titanium tantalum germanide (TiTa<sub>2</sub>Ge<sub>6</sub>) in C222 | optPBE-vdW | N(E) within ~0.4 eV of E<sub>F</sub> 0.340 states/eV per atom
Ag3SbO4 in P-43n, +2% uniaxial strain along [110] | optB88-vdW | N(E) within ~0.4 eV of E<sub>F</sub> 0.407 states/eV per atom
Rh-Pt-Ni-Cu compound RhPtNi<sub>2</sub>Cu<sub>4</sub> in Fmm2 | DFT-PBEsol | N(E) within ~0.4 eV of E<sub>F</sub> 1.099 states/eV per atom | spin polarisation near the Fermi level -18.42 % | modulus of rigidity (Hill average) 74.20 GPa | Young's modulus (Voigt–Reuss–Hill average) 198.7 GPa | frequency of the highest optical mode at Γ in the computed cell 268.5 cm⁻¹ | largest on-site spin moment 0.429 μ_B
GaAl<sub>3</sub>N<sub>2</sub>As<sub>2</sub> in Cmm2 | DFT-PBEsol | N(E) within ~0.4 eV of E<sub>F</sub> 0.176 states/eV per atom